Simulation summary

crystal, symmetry, functional, result
Ta2VN3, Cm, PET-OMAD-S (machine-learned potential), shear modulus (VRH average) 213.5 GPa; Hill-averaged Young's modulus 521.5 GPa; ν (Hill average) 0.222; polycrystalline longitudinal sound velocity 6.874 km s⁻¹; polycrystalline transverse sound velocity 4.111 km s⁻¹; elastic Debye temperature θD 629.4 K
Ti4C3N, P4/mmm, PBEsol, lowest optical phonon frequency at Γ (imaginary shown as negative) 208.2 cm^-1; basal-plane ρe-ph at 300 K 15.74 μΩ cm; e-ph resistivity at 300 K (I ∥ c) 13.90 μΩ cm; electron-phonon coupling constant λ 0.361; mean free path of electrons at 300 K 9.746 nm